At the r²SCAN level, a La dopant on an Y site (La_Y) in YVOSe2 in #12 (1 out of 6) shows a ΔE_sub of -0.20 eV. According to r2SCAN+rVV10, a Br dopant on a Se site (Br_Se) in V2Se in #129 (1 out of 8) has a ΔE_sub of 0.81 eV. According to MACE-MPA-0 (machine-learned potential), Ta substituting for Sn in MnSn2 in I4/mcm (1 in 16) has a ΔE_sub of 0.67 eV. At the r2SCAN+rVV10 level, a Nb dopant on a Hf site (Nb_Hf) (site 2 of 3) in ordered Hf0.75Zr0.25S1.75Se0.25 in #6 (1 out of 6) (remark: doubtful) shows a ΔE_sub of 2.30 eV.